Simulation summary

Calculations on the jump of one host Si atom into a neighboring Si vacancy in Mo5Si3 (I4/mcm) (3.33 Å jump with fractional vector 0.17, -0.17, -0.5, from the 8h Si site to an equivalent one) with RPBE + a wind-force scattering model (remark: the same calculation in r2SCAN missed its lab check; the calculated sign isn't robust; its sign is often wrong in transition metals) yield an electron-wind coefficient K, the wind's effective charge times the resistivity (negative if pushed along the electron flow) (current along the jump) of -27 μΩ cm. Calculations on the hop of a single Ti impurity into an adjacent Ru vacancy in Ru (P63/mmc) (2.64 Å hop along (0.33, 0.67, 0.5) in fractional coordinates) with r²SCAN + a wind-force scattering model (remark: this method missed its lab check; its sign is often wrong in transition metals) yield an electron-wind coefficient K, the wind's effective charge times the resistivity (negative if pushed along the electron flow) (current along the jump) of 85 μΩ cm, an electron-wind coefficient K, the wind's effective charge times the resistivity (negative if pushed along the electron flow) (current along c) of 75 μΩ cm and an electron-wind coefficient K, the wind's effective charge times the resistivity (negative if pushed along the electron flow) (current across c) of 104 μΩ cm. With PBEsol + a wind-force scattering model, we obtain for the hop of a host Al atom into an adjacent Al vacancy in AlZr (Cmcm) (3.37 Å hop along (1, 0, 0) in fractional coordinates) (remark: the same calculation in r2SCAN missed its lab check; not relaxed in its magnetic state; the calculated sign isn't robust; its sign is often wrong in transition metals) an electron-wind coefficient K, the wind's effective charge times the resistivity (negative if pushed along the electron flow) (current along the jump) of 8 μΩ cm. Calculations on the hop of a single Ir impurity into an adjacent Au vacancy in Au (Fm-3m) (2.92 Å hop along (0, 0.5, 0.5) in fractional coordinates) with r²SCAN + a wind-force scattering model (remark: this method missed its lab check; may depend on the cell's size) yield an electron-wind coefficient K, the wind's effective charge times the resistivity (negative if pushed along the electron flow) (current along the jump) of -384 μΩ cm. With LAK + a wind-force scattering model, we obtain for the jump of one host Zr atom into a neighboring Zr vacancy in Zr3Al (Pm-3m) (3.1 Å jump with fractional vector 0.5, 0, 0.5) (remark: the same calculation in r2SCAN missed its lab check; its sign is often wrong in transition metals) an electron-wind coefficient K, the wind's effective charge times the resistivity (negative if pushed along the electron flow) (current along the jump) of 51 μΩ cm. With RPBE + a wind-force scattering model, we obtain for the hop of a single In impurity into an adjacent W vacancy in W (Im-3m) (2.74 Å hop along (0.5, 0.5, 0.5) in fractional coordinates) (remark: the same calculation in r2SCAN missed its lab check; the calculated sign isn't robust; its sign is often wrong in transition metals) an electron-wind coefficient K, the wind's effective charge times the resistivity (negative if pushed along the electron flow) (current along the jump) of 20 μΩ cm. Calculations on the jump of one host Re atom into a neighboring Re vacancy in Re2Al (I4/mmm) (2.62 Å jump with fractional vector -0.5, 0.5, -0.16) with r²SCAN + a wind-force scattering model (remark: this method missed its lab check; rough, as the atom's moment jumps along the path; not relaxed in its magnetic state; its sign is often wrong in transition metals) yield an electron-wind coefficient K, the wind's effective charge times the resistivity (negative if pushed along the electron flow) (current along the jump) of -267 μΩ cm, an electron-wind coefficient K, the wind's effective charge times the resistivity (negative if pushed along the electron flow) (current along c) of 69 μΩ cm and an electron-wind coefficient K, the wind's effective charge times the resistivity (negative if pushed along the electron flow) (current across c) of -447 μΩ cm. Calculations on the hop of a host Cu atom into an adjacent Cu vacancy in AlCu (C2/m) (migration path of length 2.62 Å and fractional vector [0.13, -0.5, -0.01], initial site Cu 4i with closest neighbor Al at 2.38 Å, final site Cu 4i with closest neighbor Al at 2.49 Å, unit cell angle β of 125°) with r²SCAN + a wind-force scattering model (remark: this method missed its lab check) yield an electron-wind coefficient K, the wind's effective charge times the resistivity (negative if pushed along the electron flow) (current along the jump) of -84 μΩ cm. With LAK + a wind-force scattering model, we obtain for the jump of one host Ni atom into a neighboring Ni vacancy in NiAl (Pm-3m) (2.86 Å jump with fractional vector 1, 0, 0) (remark: the same calculation in r2SCAN missed its lab check; its sign is often wrong in transition metals) an electron-wind coefficient K, the wind's effective charge times the resistivity (negative if pushed along the electron flow) (current along the jump) of -153 μΩ cm. Calculations on the hop of a single Sn impurity into an adjacent Al vacancy in Al (Fm-3m) (2.83 Å hop along (0, 0.5, 0.5) in fractional coordinates) with r²SCAN + a wind-force scattering model (remark: this method missed its lab check) yield an electron-wind coefficient K, the wind's effective charge times the resistivity (negative if pushed along the electron flow) (current along the jump) of -174 μΩ cm. Calculations on the jump of one host Ta atom into a neighboring Ta vacancy in Ta2Si (I4/mcm) (2.85 Å jump with fractional vector 0.33, -0.33, 0) with RPBE + a wind-force scattering model (remark: the same calculation in r2SCAN missed its lab check; its sign is often wrong in transition metals) yield an electron-wind coefficient K, the wind's effective charge times the resistivity (negative if pushed along the electron flow) (current along the jump) of 236 μΩ cm. With r²SCAN + a wind-force scattering model, we obtain for the jump of one host Ca atom into a neighboring Ca vacancy in CaSi2 (R-3m) (3.87 Å jump with fractional vector 0, 1, 0) (remark: this method missed its lab check; the scattering model may not suit this case; may be far off, as the crystal has few carriers) an electron-wind coefficient K, the wind's effective charge times the resistivity (negative if pushed along the electron flow) (current along the jump) of 52 μΩ cm. Calculations on the hop of a host Al atom into an adjacent Al vacancy in AlAu (P21/m) (Al(2e, NN Au at 2.59 Å) → equivalent site, 3.43 Å hop, fractional displacement (0, -1, 0), cell angle β = 92°) with RPBE + a wind-force scattering model (remark: the same calculation in r2SCAN missed its lab check) yield an electron-wind coefficient K, the wind's effective charge times the resistivity (negative if pushed along the electron flow) (current along the jump) of -67 μΩ cm. With PBEsol + a wind-force scattering model, we obtain for the hop of a single Si impurity into an adjacent Rh vacancy in Rh (Fm-3m) (2.69 Å hop along (0, 0.5, 0.5) in fractional coordinates) (remark: the same calculation in r2SCAN missed its lab check; its sign is often wrong in transition metals) an electron-wind coefficient K, the wind's effective charge times the resistivity (negative if pushed along the electron flow) (current along the jump) of 70 μΩ cm. With LAK + a wind-force scattering model, we obtain for the hop of a host Al atom into an adjacent Al vacancy in AlIr (Pm-3m) (2.99 Å hop along (1, 0, 0) in fractional coordinates) (remark: the same calculation in r2SCAN missed its lab check; the scattering model may not suit this case; the calculated sign isn't robust; its sign is often wrong in transition metals) an electron-wind coefficient K, the wind's effective charge times the resistivity (negative if pushed along the electron flow) (current along the jump) of -3 μΩ cm. Calculations on the hop of a host Pd atom into an adjacent Pd vacancy in PdSi (Pnma) (2.91 Å hop along (-0.01, -0.5, -0.38) in fractional coordinates) with r²SCAN + a wind-force scattering model (remark: this method missed its lab check; its sign is often wrong in transition metals) yield an electron-wind coefficient K, the wind's effective charge times the resistivity (negative if pushed along the electron flow) (current along the jump) of -253 μΩ cm, an electron-wind coefficient K, the wind's effective charge times the resistivity (negative if pushed along the electron flow) (current along b) of -366 μΩ cm and an electron-wind coefficient K, the wind's effective charge times the resistivity (negative if pushed along the electron flow) (current along c) of -193 μΩ cm. Calculations on the jump of one host Al atom into a neighboring Al vacancy in Os2Al3 (I4/mmm) (2.78 Å jump with fractional vector 0, 0, 0.2, from the 2a Al site to the 4e Al site) with RPBE + a wind-force scattering model (remark: the same calculation in r2SCAN missed its lab check; its sign is often wrong in transition metals) yield an electron-wind coefficient K, the wind's effective charge times the resistivity (negative if pushed along the electron flow) (current along the jump) of -113 μΩ cm. With RPBE + a wind-force scattering model, we obtain for the hop of a single Re impurity into an adjacent Cu vacancy in Cu (Fm-3m) (2.53 Å hop along (0, 0.5, 0.5) in fractional coordinates) (remark: the same calculation in r2SCAN missed its lab check; not relaxed in its magnetic state) an electron-wind coefficient K, the wind's effective charge times the resistivity (negative if pushed along the electron flow) (current along the jump) of -983 μΩ cm. With r²SCAN + a wind-force scattering model, we obtain for the jump of one host Al atom into a neighboring Al vacancy in Al3Hf (I4/mmm) (2.77 Å jump with fractional vector -0.5, -0.5, 0, from the 4d Al site to an equivalent one, D022 structure) (remark: this method missed its lab check; the scattering model may not suit this case; its sign is often wrong in transition metals) an electron-wind coefficient K, the wind's effective charge times the resistivity (negative if pushed along the electron flow) (current along the jump) of -78 μΩ cm. With r²SCAN + a wind-force scattering model, we obtain for the jump of one host Si atom into a neighboring Si vacancy in YSi (Cmcm) (4.28 Å jump with fractional vector -1, 0, 0) (remark: this method missed its lab check; not relaxed in its magnetic state; the calculated sign isn't robust; its sign is often wrong in transition metals) an electron-wind coefficient K, the wind's effective charge times the resistivity (negative if pushed along the electron flow) (current along the jump) of -23 μΩ cm. Calculations on the jump of one host Al atom into a neighboring Al vacancy in Al6Re (Cmcm) (2.51 Å jump with fractional vector 0, -0.26, -0.2, from the 8f Al site to an equivalent one) with r²SCAN + a wind-force scattering model (remark: this method missed its lab check; the calculated sign isn't robust; its sign is often wrong in transition metals) yield an electron-wind coefficient K, the wind's effective charge times the resistivity (negative if pushed along the electron flow) (current along the jump) of -11 μΩ cm, an electron-wind coefficient K, the wind's effective charge times the resistivity (negative if pushed along the electron flow) (current along b) of -38 μΩ cm and an electron-wind coefficient K, the wind's effective charge times the resistivity (negative if pushed along the electron flow) (current along c) of 13 μΩ cm. With PBEsol + a wind-force scattering model, we obtain for the hop of a host Zr atom into an adjacent Zr vacancy in Zr2Si (I4/mcm) (2.96 Å hop along (-0.32, -0.32, 0) in fractional coordinates) (remark: the same calculation in r2SCAN missed its lab check; not relaxed in its magnetic state; its sign is often wrong in transition metals) an electron-wind coefficient K, the wind's effective charge times the resistivity (negative if pushed along the electron flow) (current along the jump) of 212 μΩ cm. With RPBE + a wind-force scattering model, we obtain for the hop of a single Ru impurity into an adjacent Mo vacancy in Mo (Im-3m) (2.73 Å hop along (0.5, 0.5, 0.5) in fractional coordinates) (remark: the same calculation in r2SCAN missed its lab check; its sign is often wrong in transition metals) an electron-wind coefficient K, the wind's effective charge times the resistivity (negative if pushed along the electron flow) (current along the jump) of -147 μΩ cm. Calculations on the jump of one host Al atom into a neighboring Al vacancy in Al3Lu (Pm-3m) (2.94 Å jump with fractional vector 0.5, 0, 0.5) with RPBE + a wind-force scattering model (remark: the same calculation in r2SCAN missed its lab check; its sign is often wrong in transition metals) yield an electron-wind coefficient K, the wind's effective charge times the resistivity (negative if pushed along the electron flow) (current along the jump) of -106 μΩ cm. Calculations on the hop of a single Ti impurity into an adjacent Ta vacancy in Ta (Im-3m) (2.86 Å hop along (0.5, 0.5, 0.5) in fractional coordinates) with r²SCAN + a wind-force scattering model (remark: this method missed its lab check; its sign is often wrong in transition metals) yield an electron-wind coefficient K, the wind's effective charge times the resistivity (negative if pushed along the electron flow) (current along the jump) of 55 μΩ cm. Calculations on the hop of a single Cr impurity into an adjacent Ag vacancy in Ag (Fm-3m) (2.9 Å hop along (0, 0.5, 0.5) in fractional coordinates) with RPBE + a wind-force scattering model (remark: the same calculation in r2SCAN missed its lab check) yield an electron-wind coefficient K, the wind's effective charge times the resistivity (negative if pushed along the electron flow) (current along the jump) of -113 μΩ cm. Calculations on the hop of a host Si atom into an adjacent Si vacancy in TiSi2 (Fddd) (d = 2.67 Å, Δr = (0, 0.32, 0) in fractional coordinates, a < b < c setting) with LAK + a wind-force scattering model (remark: the same calculation in r2SCAN missed its lab check; its sign is often wrong in transition metals) yield an electron-wind coefficient K, the wind's effective charge times the resistivity (negative if pushed along the electron flow) (current along the jump) of -108 μΩ cm. Calculations on the hop of a host Al atom into an adjacent Al vacancy in NiAl3 (Pnma) (2.73 Å hop between symmetry-equivalent 8d Al sites, vector (0.16, 0.11, 0.5) in fractional coordinates) with r²SCAN + a wind-force scattering model (remark: this method missed its lab check; the calculated sign isn't robust; its sign is often wrong in transition metals) yield an electron-wind coefficient K, the wind's effective charge times the resistivity (negative if pushed along the electron flow) (current along the jump) of -18 μΩ cm and an electron-wind coefficient K, the wind's effective charge times the resistivity (negative if pushed along the electron flow) (current along c) of 13 μΩ cm. Calculations on the jump of one host Si atom into a neighboring Si vacancy in CoSi2 (Fm-3m) (2.66 Å jump with fractional vector 0, 0, 0.5) with RPBE + a wind-force scattering model (remark: the same calculation in r2SCAN missed its lab check; may depend on the cell's size; its sign is often wrong in transition metals) yield an electron-wind coefficient K, the wind's effective charge times the resistivity (negative if pushed along the electron flow) (current along the jump) of 308 μΩ cm. Calculations on the hop of a host Zr atom into an adjacent Zr vacancy in ZrSi (Cmcm) (3.44 Å hop along (0, 0.29, -0.5) in fractional coordinates) with RPBE + a wind-force scattering model (remark: the same calculation in r2SCAN missed its lab check; the calculated sign isn't robust; its sign is often wrong in transition metals) yield an electron-wind coefficient K, the wind's effective charge times the resistivity (negative if pushed along the electron flow) (current along the jump) of -4 μΩ cm. Calculations on the hop of a host Si atom into an adjacent Si vacancy in LaSi2 (I41/amd) (2.34 Å hop along (0, 0, -0.17) in fractional coordinates) with PBEsol + a wind-force scattering model (remark: the same calculation in r2SCAN missed its lab check; its sign is often wrong in transition metals) yield an electron-wind coefficient K, the wind's effective charge times the resistivity (negative if pushed along the electron flow) (current along the jump) of -255 μΩ cm. With PBEsol + a wind-force scattering model, we obtain for the hop of a host V atom into an adjacent V vacancy in VSi2 (P6222) (3.09 Å hop along (0.5, 0, -0.33) in fractional coordinates) (remark: the same calculation in r2SCAN missed its lab check; rough, as the atom's moment jumps along the path; not relaxed in its magnetic state; its sign is often wrong in transition metals) an electron-wind coefficient K, the wind's effective charge times the resistivity (negative if pushed along the electron flow) (current along the jump) of -121 μΩ cm.